First-principles data

LaAu (space group Pm-3m, No. 221) by HSE06 hybrid DFT (remark: doubtful: it includes the strain energy of another functional's geometry) → energy relative to the Pnma phase 59.90 meV/atom
ZrGe (space group F-43m, No. 216) by HSE06 hybrid DFT (remark: doubtful: it includes the strain energy of another functional's geometry) → energy relative to the Pnma phase 1122 meV/atom
TlPbBr3 (space group R-3c, No. 167) by N12-SX (remark: doubtful: it includes the strain energy of another functional's geometry) → energy relative to the Pnma phase 18.95 meV/atom
WP (space group P63/mmc, No. 194) by rSCAN (remark: doubtful: it includes the strain energy of another functional's geometry) → energy relative to the Pnma phase 672.3 meV/atom
FeAl (space group Pm-3m) by AM05 (remark: doubtful: it includes the strain energy of another functional's geometry) → energy relative to the Pnma phase -96.36 meV/atom
CSe2 (space group Pa-3, No. 205) by PET-OMat-S (machine-learned potential) (remark: doubtful: it includes the strain energy of another functional's geometry) → energy relative to the Pnma phase -0.32 meV/atom
IrGe (space group F-43m, No. 216) by WC (remark: doubtful: it includes the strain energy of another functional's geometry) → energy relative to the Pnma phase 576.1 meV/atom
PdGe (space group F-43m) by LAK (remark: doubtful: it includes the strain energy of another functional's geometry) → energy relative to the Pnma phase 334.4 meV/atom
USb2 (space group Pa-3, No. 205) by HSE06 hybrid DFT (remark: doubtful: it includes the strain energy of another functional's geometry) → energy relative to the Pnma phase 511.8 meV/atom
rock-salt HgO (space group Fm-3m, No. 225) by rev-vdW-DF2 (remark: doubtful) → energy relative to the Pnma phase 109.1 meV/atom
CsCl-type IrGa (space group Pm-3m) by PET-MAD-S 1.6 (machine-learned potential) → energy relative to the Pnma phase -88.46 meV/atom
LiVPO5 (space group Aem2, No. 39) by DFT-LDA (remark: doubtful: it includes the strain energy of another functional's geometry) → energy relative to the Pnma phase 44.30 meV/atom
HfSi (space group F-43m, No. 216) by DFT-LDA → energy relative to the Pnma phase 1525 meV/atom